In2F3 (C2/m) | GGA-PBEsol | volume: 18 Å³ per atom
alpha-strontium aluminate, biaxially strained by -1.5% in the (010) plane | r²SCAN | median of the optical transition energies: 11.90 eV | E_strained − E_unstrained: 3.396 meV per atom | ⟨σ_∥⟩ (tension positive): -2.438 GPa